Simulation summary

formula, symmetry, case, method, remark, result
tetragonal perovskite BaTiO3, -, Zr_{Ba}, DD-RSH-CAM, "further charges may be stable; By its imaginary polar vibration the perfect crystal would distort at 0 K, and these numbers are for the undistorted form", classical energy barrier for hole capture by multiphonon emission at charge +1 1.09 eV
SrCa3O4, "Pm-3m, No. 221", Fe_{Ca}, r2SCAN with HSE06 band edges, -, no. of unpaired electrons for defect charge +3 3